Computed values

With r2SCAN meta-GGA, we obtain for Ta2OF4 in Im-3m, cubic a formation enthalpy of -2.77 eV atom⁻¹.
Calculations on the (21-31) surface of La9Ce3N13 in R3 with r2SCAN meta-GGA yield a surface energy σ of 0.76 J m-2.
Calculations on Cs2RbTa3O6(BO3)2 in Cm, monoclinic with PBE0 yield a formation enthalpy of -2.67 eV atom⁻¹.
Calculations on Ti5Ge2N8 in R-3m with r2SCAN, from the optical spectrum yield a plasma frequency ω_p of the free electrons of 3.16 eV.
With Boltzmann equation in r2SCAN+rVV10, we obtain for Bi3ScS6 in R-3 a proportion of κ_L due to wave-like phonon tunnelling at 300 K (Boltzmann equation, r2SCAN) of 24.22 %, a κ_L anisotropy (max/min) at 300 K from the r²SCAN phonon BTE of 1.14, a 300 K lattice thermal conductivity (LTC) in the lowest-κ direction from r2SCAN Boltzmann transport calculations of 1.25 W/(m·K), a mean phonon Γ/ω at 300 K (r2SCAN BTE) of 5.35 % and a mean κ_lat at T = 300 K obtained by solving the phonon Boltzmann equation with r2SCAN force constants of 1.36 W/(m·K).
Calculations on ruthenium osmium silicide (RuOsSi4) in Cmce, orthorhombic (carriers: holes) with PBEsol, with the gap widened to HSE06's yield an electronic part of the relative permittivity after widening the bandgap to that of HSE06 of 15.9 and a static dielectric constant ε_0 with a scissor correction to the HSE06 gap of 32.3.
With r2SCAN meta-GGA, we obtain for sodium lithium beryllium fluoride (NaLi3Be2F8) in Ima2, orthorhombic a formation enthalpy of -3.27 eV atom⁻¹.
With r2SCAN meta-GGA, we obtain for calcium magnesium zinc oxide (CaMgZn2O4) in Cmc21, orthorhombic a hydrostatic charge constant (d_h) of 1.9 pC/N, a minimum principal strain per unit electric field along the polar axis of -13.4 pC/N, a maximum shear-mode piezoelectric charge coefficient of 32.5 pC/N and a largest squared coupling factor of the thickness-shear mode of 29.3 %.
With r2SCAN+rVV10, we obtain for the (011) facet of Ga2OF4 in P-1, triclinic a surface energy σ of 0.71 J m-2.
With r2SCAN meta-GGA, we obtain for yttrium indium oxide (Y3InO) in Pm-3m, cubic a magnetic moment per atom of 0.00 Bohr magnetons per atom.
With r2SCAN+rVV10, we obtain for BeAlAsSe in R3m, rhombohedral a bulk modulus B of 76 GPa.
Calculations on CsGe8H in P21/m, monoclinic with r2SCAN meta-GGA yield a bulk modulus B of 49 GPa.